DFT results

Formula & Symmetry & System & Theory & Remark & Result \\
\hline
F6 In1 Rh1 & C2/m, No. 12 & two-dimensional crystal, 2-layer stack & optB88-vdW & - & ionization potential (IP) 7.6 eV \\
Al3 Ga4 P7 & R3, No. 146 & oxygen on the phosphorus site (site 3 of 3), 1 of 21 replaced & vdW-DF2 & doubtful & total magnetization of the cell 0.005 Bohr magnetons; maximum local spin moment 0.000 Bohr magnetons \\